DFT results

rev-vdW-DF2 gives ordered Sn2.5Ge0.5C2 (R3m, rhombohedral) ((0001) plane strained biaxially by +0.75%) a DOS within ~0.2 eV of EF of 0.184 states/eV per atom, an E(ε) − E(0) of 0.194 meV per atom and an average in-plane stress (tensile positive) of 0.491 GPa.

DFT-r2SCAN gives CaO6PbSn2 (P4/mmm, tetragonal) a calculated bandgap of 2.42 eV.

DFT-PBEsol gives CNa6Se (Pmmm, orthorhombic) a volume per atom of 28.0 Å3/atom.

MACE-MPA-0 (machine-learned potential) gives CoPd (P-3m1, trigonal) a volume per atom of 13.3 Å3/atom.

DFT-r2SCAN gives GeO4Ti (P312, trigonal) (remark: doubtful) a direction-averaged hole mass mh (harmonic mean) of 2.542 m_e.

DFT-r2SCAN gives Al2As3B4N3 (P3m1, trigonal) a DOS within ~0.4 eV of EF of 0.273 states/eV per atom.

r²SCAN+rVV10 gives Mo2NiSi4Ti (Pm, monoclinic) (-3% [100] uniaxial strain) a DOS within ~0.2 eV of EF of 0.432 states/eV per atom.

SevenNet-l3i5 (machine-learned potential) predicts that CrHfN3Zr (Imm2, orthorhombic) (6 GPa) has a volume per atom of 10.8 Å3/atom.

DFT-PBE predicts that tungsten trioxide (WO3) (Pm-3m, cubic) (ε = +2% along [001], all other strain components zero) has an E(ε) − E(0) of 9.699 meV per atom and an applied uniaxial stress (σ > 0 for tension) of 10.97 GPa.

DFT-PBE predicts that ScCu2GaO4 (P-3m1) has a Voigt–Reuss–Hill shear modulus of 49.83 GPa, a Young's modulus (Voigt–Reuss–Hill average) of 133.6 GPa, an elastic tensor component C11 of 200.4 GPa, an elastic tensor component C12 of 74.16 GPa and an elastic tensor component C13 of 94.55 GPa.

DFT-r2SCAN predicts that Ag3Ni3Sn2 (Pm, monoclinic) has a volume per atom of 15.9 Å3/atom.

DFT-HSE06 gives ordered Zn0.25Cd0.75S (Pm, monoclinic) (P1-ordered, unlike-pair fraction 42%) (remark: doubtful: it includes the strain energy of another functional's geometry) a ΔE relative to the Cm configuration of -3.371 meV per atom.

DFT-PBE predicts that C4HfSi3 (P-4m2, tetragonal) has an electron effective mass of 0.38 m_e.

vdW-DF-C09 gives CoFe3 (P4/mmm, tetragonal) a DOS within ~0.2 eV of EF of 0.614 states/eV per atom, an average vF of 3.508 10⁵ m/s, a spin polarization ratio near the Fermi energy of 7.32 % and a max. atomic spin moment ms of 2.539 μB.

DFT-PBE gives Ca4O5Zn (I4/mmm, tetragonal) (ε = +1.6% along [001], all other strain components zero) an electron effective mass of 0.45 m_e.

PBE+D3(BJ) gives Hf2I3P3 (Pm, monoclinic) a volume per atom of 29.0 Å3/atom.